Computed values

- amorphous SiO2 with 4.1 OH per nm², band of the Hf-N stretch of N bonded to two C and Hf (mixed with the rock of CH3 bonded to N; symmetric N-C stretch of CH3 bonded to N; the higher in wavenumber of 2 such; one mode per cell) at the reacting site before the step O-H* + O-Hf(C5H5)(NMe2)2* → (O)2Hf(C5H5)(NMe2)* + HNMe2 (earlier: HfCp(NMe2)3 binds at O-H and loses NMe2 as HNMe2), 1.5 nm² cell: DFT (PBEsol) (remark: one small patch, and a learned potential made the glass) average bond length for the stretching mode 1.999 Å